{"compound": "Si (silicon)", "system": "C–C complex (C(Si)–C(i)), charge 0, spin 1, about D2d symmetry, nucleus: Si with 1 C at 1.90 Å and 3 Si at 2.35 to 2.43 Å, 1.9 Å from the atom with the most spin, mean of 4 alike", "method": "PBEsol on HSE06 geometries", "Voronoi spin population of the atom [electrons]": 0.058}
{"compound": "monoclinic hafnium oxide", "space_group": "P21/c", "system": "Si–H complex (Si(Hf)–H(i)), charge 0, spin 1/2, about C1 symmetry, nucleus: Si with 3 O at 1.64 to 1.67 Å, part of the defect and with the most spin", "method": "PBEsol on HSE06 geometries", "remark": "this charge is never the stable one", "Voronoi spin population of the atom [electrons]": 0.354}